Calculations on Ga on Hf's site next to Y on Hf's site in HfZrO4 (Pc) (polar orthorhombic phase, Hf and Zr in alternate (001) planes, charge -1, spin 1/2, about C1 symmetry, nucleus: Ga with 6 O at 1.95 to 2.10 Å, part of the defect, 1.95 Å from the atom with the most spin) with PBEsol on HSE06 geometries (remark: a lower, rearranged state exists; the isotropic part lacks core polarization) yield an isotropic ⁶⁹Ga hyperfine coupling a of -85.3 MHz and an axial ⁶⁹Ga hyperfine coupling b (A∥ = a + 2b) of -0.24 MHz. With DD-PBE0 on HSE06 geometries, we obtain for the arsenic–beryllium complex (As(Ga)–Be(Ga)) in AsGa (charge 0, spin 1/2, about Cs symmetry, nucleus: Ga with 4 As at 2.45 to 2.46 Å, 6.13 Å from the atom with the most spin) (remark: the isotropic part lacks core polarization) an isotropic ⁶⁹Ga hyperfine coupling a of 46.8 MHz and an axial ⁶⁹Ga hyperfine coupling b (A∥ = a + 2b) of 1.46 MHz. Calculations on Cr on Ga's site in wurtzite GaN (P63mc) (charge -1, spin 2, about C3v symmetry, nucleus: Ga with 4 N at 1.92 to 1.97 Å, 3.17 Å from the atom with the most spin, mean of 3 alike) with PBEsol on HSE06 geometries (remark: the isotropic part lacks core polarization) yield an isotropic ⁶⁹Ga hyperfine coupling a of 29.4 MHz and an axial ⁶⁹Ga hyperfine coupling b (A∥ = a + 2b) of 0.86 MHz. With DD-PBE0 on HSE06 geometries, we obtain for beryllium incorporated on the gallium sublattice (Be(Ga)) in beta-Ga2O3 (charge +1, spin 1, on the Ga site with 4 O at a mean 1.84 Å, about C1 symmetry, nucleus: Ga with 4 O at 1.81 to 1.93 Å, 3.37 Å from the atom with the most spin) (remark: a lower, rearranged state exists; the isotropic part lacks core polarization) an isotropic ⁶⁹Ga hyperfine coupling a of -33.0 MHz and an axial ⁶⁹Ga hyperfine coupling b (A∥ = a + 2b) of -0.57 MHz.